- beryllium diffusion via Si⁰–Si²⁺–O at the +4.0% strained Si(001)/SiO₂ interface (model A, entry 20, d(Si–Si) = 2.36 Å, ∠Si–O–Si = 139°) for charge q = +1: DFT-HSE06 ΔE of the hop -0.704 eV, migration barrier 1.33 eV
- boron diffusion via Si⁰-Si³⁺-O in Si(110)/SiO₂ interface model E (entry 2, d(Si-Si) = 2.30 Å, ∠Si-O-Si = 121°) with a net charge of +1: HSE06 (CP2K, on a learned potential's structure) ΔE of the hop 0.326 eV, migration barrier 1.70 eV
- Se migration along O-Si⁴⁺-O at the Si(001)/SiO₂ interface under +6.0% strain (model B, around site 21, Si-O-Si angles 150° and 141°): PET-MAD (a learned potential) ΔE of the hop -0.836 eV, migration barrier 0.989 eV
- interfacial Tl migration in Si(001)/SiO₂ (model A, path O-Si⁴⁺-O, site 5, Si-O-Si angles 131°, 146°): PET-MAD (a learned potential) ΔE of the hop 0.287 eV, migration barrier 0.356 eV
- Sb jump along Si(0)–Si(III)–O in Si(001)/SiO₂ interface model A (entry 1, d(Si–Si) = 2.39 Å, ∠Si–O–Si = 118°): PET-MAD (a learned potential) ΔE of the hop 0.559 eV, migration barrier 0.838 eV
- Ge diffusion hop along the Si⁰–C–NH pathway, with C on the Si¹⁺ site and NH on the O site, in Si(110)/SiO₂ interface model A at a strain of +4.0% (entry 46: Si–Si = 2.36 Å, ∠Si–O–Si = 146°): PET-MAD (a learned potential) ΔE of the hop -1.10 eV, migration barrier 0.552 eV
- C hopping along O-Si³⁺-O in amorphous SiO2 with an oxygen vacancy (around 2: Si-O-Si 115° and 119°) at +0.2% strain: PET-MAD (a learned potential) ΔE of the hop 0.372 eV, migration barrier 2.30 eV
- S hopping along O-Si⁴⁺-S(for O) in amorphous SiO2, model E (around 31: Si-O-Si 120° and 120°): DFT-HSE06 ΔE of the hop -0.803 eV, migration barrier 1.31 eV
- Si⁴⁺–O–Si⁴⁺ diffusion path of platinum across site 12 (Si–O–Si = 129°) in a-SiO₂ structure A: PET-MAD (a learned potential) ΔE of the hop 0.194 eV, migration barrier 0.555 eV
- Al jump along Si(0)–Si(II)–O at a rough interface between Si(001) and SiO₂ (case 8, Si–Si distance 2.30 Å, Si–O–Si angle 132°): r²SCAN (CP2K, on a learned potential's structure) ΔE of the hop -1.20 eV, migration barrier 0.413 eV
- oxygen diffusion via O–Si⁴⁺–O around site 10 of amorphous SiO₂ model A (Si–O–Si bond angles of 123° and 134°): PET-MAD (a learned potential) ΔE of the hop 0.000854 eV, migration barrier 1.72 eV
- O hopping along Si⁰-Sn(for Si³⁺)-SiH2(for O) at a Si(111)/SiO2 interface, model E (entry 33: Si-Si 2.43 Å, Si-O-Si 131°): PET-MAD (a learned potential) ΔE of the hop -0.248 eV, migration barrier 1.61 eV
- O hopping along NH(for O)-Si⁴⁺-SiH2(for O) at a Si(001)/SiO2 interface, model B (around 23: Si-O-Si 151° and 169°): DFT-HSE06 ΔE of the hop -4.04 eV, migration barrier 1.47 eV
- S hopping along Si⁴⁺-O-Ge(for Si⁴⁺) in amorphous SiO2, model B (across 1: Si-O-Si 114°) at -2.1% strain: PET-MAD (a learned potential) ΔE of the hop -0.902 eV, migration barrier 0.939 eV
- O hopping along CH2(for O)-Si⁴⁺-CH2(for O) at a Si(001)/SiO2 interface, model A (around 10: Si-O-Si 134° and 118°) at +7.0% strain: DFT-HSE06 ΔE of the hop -0.396 eV, migration barrier 4.31 eV
- Li diffusion along the Si⁰–Si³⁺–O pathway at a thick Si(001)/SiO₂ interface (model H, entry 22, Si–Si distance 2.42 Å, Si–O–Si angle 142°): PET-MAD (a learned potential) ΔE of the hop 0.245 eV, migration barrier 0.263 eV